Computed values

Task: estimate the DFT-PBEsol result for Ag6TeO6 [R-3] (remark: without LO-TO splitting).
Answer: ω_max(Γ) 595 cm⁻¹

Task: estimate the PET-MAD-S 1.6 (machine-learned potential) result for a (110)-oriented surface of TeTi₂ [I4/mmm] (d_slab = 12.3 Å).
Answer: surface energy γ 1.14 J/m^2

Q: What does DFT-HSE06 give for Zn substituting for Au in HfAuIn [Cmcm] (1 in 10) (remark: doubtful: it includes the strain energy of another functional's geometry)?
A: The substitution energy is 1.01 eV.

Task: estimate the DFT-HSE06 result for Si substituting for Al (site 2 of 3) in In3Al3N5P [Cm] (1 in 9).
Answer: theoretical HOMO-LUMO gap 0.000 eV